{"formula": "InAlB4N6", "sg": "Cm, no. 8", "xc": "rSCAN", "remark": "doubtful: it includes the strain energy of another functional's geometry", "energy of mixing from AlB2N3 and InB2N3 in the Cm structure [meV/atom]": 22.80}